| compound | symmetry | case | theory | workfunction [eV] |
|---|---|---|---|---|
| Sc6SbSe5 | C2/m | (010) surface, 11.6 Å film | GGA-PBEsol | 3.19 |
| SrCa₂Zn₂Si₂ (112̄0) surface | R3̄m | 4.2 Å film | r²SCAN+SOC | 2.92 |
| Y₂AsSb | - | (112̄0)-oriented slab, about 8 Å thick (on the ordered crystal's own axes), with Lu for the outermost Y | GGA-PBEsol | 4.08 |
| V₃CrAl₂C₂ (112̄0) surface | P3m1 | 4.3 Å film | r2SCAN meta-GGA | 4.15 |
| CoPt2Ni | Pmm2 | (110) surface, 8.6 Å film | DFT-LDA | 5.53 |
| TiNb₂Mo (110) surface | Fm3̄m | 6.8 Å film | HISS | 4.71 |
| Pt₁₀GeSi₄ (110) surface | C2/m | 10.7 Å film | MS1 | 5.08 |
| LaAu3Al3 | Pmmn | (010) surface, 10.6 Å film | GGA-PBEsol | 4.21 |
| Sr₂CaAg₃ (101̄0) surface | P3̄m1 | 9.3 Å film | DFT-LDA | 2.11 |
| WNi₂Cu (110) surface | P4/mmm | 7.5 Å film | MS0 | 4.67 |
| BaCa2Mg2In2 | R-3m | (11-20) surface, 7.6 Å film | GGA-PBEsol | 3.27 |
| IrCo2Al4 | R-3m | (0001) surface, 6.5 Å film | TM | 4.45 |